DFT results

| crystal | symmetry | system | theory | remark | result |
|---|---|---|---|---|---|
| θ-Al2O3 | C2/m | F on O's site next to N on O's site, charge +1, spin 1/2, on the O site with 3 Al at a mean 1.83 Å and the O site with 3 Al at a mean 1.79 Å, about C1 symmetry, nucleus: O with 3 Al at 1.73 to 1.90 Å, 2.84 Å from the atom with the most spin | PBEsol on HSE06 geometries | - | isotropic ¹⁷O hyperfine constant A_iso -3.77 MHz; electron–nuclear dipolar coupling constant T for ¹⁷O (A∥ = A_iso + 2T) -5.73 MHz; ¹⁷O C_Q 3.27 MHz; Voronoi atomic spin population ρ 0.035 electrons |
| monoclinic HfO2 | P21/c | La on Hf's site next to Si on Hf's site, charge 0, spin 1/2, about C1 symmetry, nucleus: O with 1 O at 2.10 Å and 3 Hf at 2.11 to 2.17 Å, with the most spin | HSE06 | a lower, rearranged state exists | isotropic ¹⁷O hyperfine constant A_iso -75.9 MHz; electron–nuclear dipolar coupling constant T for ¹⁷O (A∥ = A_iso + 2T) -88.5 MHz; ¹⁷O C_Q -7.61 MHz; η 0.18; Voronoi atomic spin population ρ 0.538 electrons; PAW-sphere s spin population of the atom 0.013 electrons |